First-principles data

| Compound | Symmetry | Case | Method | Energy of substitution [eV] |
|---|---|---|---|---|
| HfTiC2 | P4/mmm | B substituting for C (next to 2 Hf and 4 Ti), 1 in 16 | SevenNet-0 (machine-learned potential) | 0.95 |